dielectric-dependent PBE0 gives an amorphous Si$_{0.8}$Hf$_{0.2}$O$_{1.71}$N$_{0.19}$/4H-SiC stack (remark: a learned potential made the glass) a calculated insulator gap of 7.558 eV.

dielectric-dependent PBE0 gives an amorphous Be$_{0.6}$Ta$_{0.4}$O$_{1.6}$/4H-SiC stack (remark: a learned potential made the glass) a calculated insulator gap of 6.222 eV.

dielectric-dependent PBE0 gives an amorphous Y$_{0.6}$Si$_{0.4}$O$_{1.24}$N$_{0.31}$/4H-SiC stack (remark: a learned potential made the glass) a calculated insulator gap of 5.490 eV.

dielectric-dependent PBE0 predicts that an amorphous Si$_{x}$Zr$_{1-x}$O$_{2}$ (x = 0.8)/Si stack (remark: a learned potential made the glass; this method failed its lab check) has a calculated insulator gap of 8.981 eV.

dielectric-dependent PBE0 gives an amorphous Al$_{0.9}$Mg$_{0.1}$O$_{1.45}$/SiGe stack (remark: a learned potential made the glass; this method failed its lab check) a calculated insulator gap of 7.083 eV.

dielectric-dependent PBE0 predicts that an amorphous AlO$_{0.6}$N$_{0.6}$/GaN stack (remark: a learned potential made the glass) has a calculated insulator gap of 4.698 eV.

dielectric-dependent PBE0 predicts that an amorphous Ti$_{0.9}$Sc$_{0.1}$O$_{1.95}$/monolayer MoTe$_{2}$ stack (remark: a learned potential made the glass; this method failed its lab check) has a calculated insulator gap of 4.767 eV.

dielectric-dependent PBE0 predicts that an amorphous Sc$_{2}$Sn$_{2}$O$_{7}$/4H-SiC stack (remark: a learned potential made the glass) has a calculated insulator gap of 4.219 eV.

dielectric-dependent PBE0 gives an amorphous Ti$_{x}$Hf$_{1-x}$O$_{2}$ (x = 0.6)/GaSb stack (remark: a learned potential made the glass; this method failed its lab check) a calculated insulator gap of 4.914 eV.

dielectric-dependent PBE0 predicts that an amorphous In$_{0.9}$Er$_{0.1}$O$_{1.5}$/monolayer WS$_{2}$ stack (remark: a learned potential made the glass; this method failed its lab check; 4f levels left out) has a calculated insulator gap of 2.710 eV.

dielectric-dependent PBE0 predicts that an amorphous Si$_{0.6}$Zn$_{0.4}$O$_{0.97}$N$_{0.42}$/GaN stack (remark: a learned potential made the glass) has a calculated insulator gap of 5.365 eV.

dielectric-dependent PBE0 gives an amorphous Ta$_{2}$O$_{5}$/InSb stack (remark: a learned potential made the glass; this method failed its lab check) a calculated insulator gap of 5.679 eV.

dielectric-dependent PBE0 gives amorphous Lu2O3 on InSb (remark: a learned potential made the glass; this method failed its lab check) a calculated insulator gap of 5.494 eV.

dielectric-dependent PBE0 predicts that an amorphous B$_{0.9}$Pr$_{0.1}$O$_{1.5}$/GaN stack (remark: a learned potential made the glass; 4f levels left out) has a calculated insulator gap of 9.089 eV.

dielectric-dependent PBE0 gives amorphous Si0.6Ti0.4O2 on AlGaAs2 (remark: a learned potential made the glass; this method failed its lab check) a calculated insulator gap of 7.066 eV.

dielectric-dependent PBE0 gives an amorphous Nb$_{0.6}$Dy$_{0.4}$O$_{2.1}$/4H-SiC stack (remark: a learned potential made the glass; 4f levels left out) a calculated insulator gap of 5.208 eV.

dielectric-dependent PBE0 predicts that an amorphous Be$_{0.5}$Ta$_{0.5}$O$_{1.5}$N$_{0.17}$/GaN stack (remark: a learned potential made the glass) has a calculated insulator gap of 5.302 eV.

dielectric-dependent PBE0 gives an amorphous Zr$_{0.7}$Tm$_{0.3}$O$_{1.85}$/4H-SiC stack (remark: a learned potential made the glass; 4f levels left out) a calculated insulator gap of 5.722 eV.

dielectric-dependent PBE0 gives an amorphous B$_{0.9}$Nb$_{0.1}$O$_{1.6}$/4H-SiC stack (remark: a learned potential made the glass) a calculated insulator gap of 7.964 eV.

dielectric-dependent PBE0 predicts that an amorphous Nb$_{0.6}$Ta$_{0.4}$O$_{2.5}$/Si stack (remark: a learned potential made the glass; this method failed its lab check) has a calculated insulator gap of 5.055 eV.

dielectric-dependent PBE0 predicts that an amorphous Sc$_{0.6}$Al$_{0.4}$O$_{1.5}$/AlGaAs$_{2}$ stack (remark: a learned potential made the glass; this method failed its lab check) has a calculated insulator gap of 6.452 eV.

dielectric-dependent PBE0 predicts that an amorphous LaO$_{0.91}$N$_{0.39}$/4H-SiC stack (remark: a learned potential made the glass) has a calculated insulator gap of 2.801 eV.

dielectric-dependent PBE0 gives amorphous Si0.8In0.2O1.9 on In2AsP (remark: a learned potential made the glass; this method failed its lab check) a calculated insulator gap of 7.092 eV.

dielectric-dependent PBE0 predicts that an amorphous Al$_{0.7}$Ta$_{0.3}$O$_{1.8}$/monolayer MoTe$_{2}$ stack (remark: a learned potential made the glass; this method failed its lab check) has a calculated insulator gap of 6.644 eV.

dielectric-dependent PBE0 gives an amorphous Si$_{0.6}$La$_{0.4}$O$_{1.8}$/GaN stack (remark: a learned potential made the glass) a calculated insulator gap of 7.354 eV.

dielectric-dependent PBE0 gives an amorphous Al$_{0.9}$Zr$_{0.1}$O$_{1.33}$N$_{0.15}$/GaN stack (remark: a learned potential made the glass) a calculated insulator gap of 6.532 eV.

dielectric-dependent PBE0 gives an amorphous Tb$_{0.7}$B$_{0.3}$O$_{1.5}$/GaN stack (remark: a learned potential made the glass; 4f levels left out) a calculated insulator gap of 6.337 eV.

dielectric-dependent PBE0 predicts that an amorphous Y$_{0.8}$Ta$_{0.2}$O$_{1.7}$/Si$_{3}$Ge stack (remark: a learned potential made the glass; this method failed its lab check) has a calculated insulator gap of 5.838 eV.

dielectric-dependent PBE0 gives an amorphous In$_{2}$Si$_{2}$O$_{7}$/monolayer WSe$_{2}$ stack (remark: a learned potential made the glass; this method failed its lab check) a calculated insulator gap of 5.195 eV.

dielectric-dependent PBE0 gives an amorphous Y$_{2}$O$_{3}$/SiGe stack (remark: a learned potential made the glass; this method failed its lab check) a calculated insulator gap of 5.463 eV.

dielectric-dependent PBE0 gives an amorphous Be$_{0.6}$Zr$_{0.4}$O$_{1.4}$/4H-SiC stack (remark: a learned potential made the glass) a calculated insulator gap of 6.448 eV.

dielectric-dependent PBE0 predicts that an amorphous AlHoO$_{3}$/monolayer MoSe$_{2}$ stack (remark: a learned potential made the glass; this method failed its lab check; 4f levels left out) has a calculated insulator gap of 6.370 eV.